First-principles data

According to rev-vdW-DF2, Co(CO)3 adsorbed on Si-terminated CoSi2(111) precovered with 2.7 O per nm² (1.12 nm² cell) (remark: the surface itself rearranges) has a nearest-neighbour Co_ads–Si_surf distance of 2.36 angstrom, a shortest Co-Co bond length at the adsorbate/surface interface of 2.62 angstrom, a length of the longest Co-C bond within the adsorbed species of 1.79 angstrom and a C–O bond length in the adsorbate of 1.15 angstrom.
According to rev-vdW-DF2, Co(CH2CHCH) adsorbed on the Co/Si-terminated CoSi(100) surface has a nearest-neighbour Co_ads–Si_surf distance of 2.19 angstrom, a shortest Co-Co bond length at the adsorbate/surface interface of 2.53 angstrom, a nearest-neighbour C_ads–Co_surf distance of 1.92 angstrom, a length of the longest Co-C bond within the adsorbed species of 2.11 angstrom, a length of the longest C-H bond within the adsorbed species of 1.10 angstrom and a longest C–C bond in the adsorbed species of 1.42 angstrom.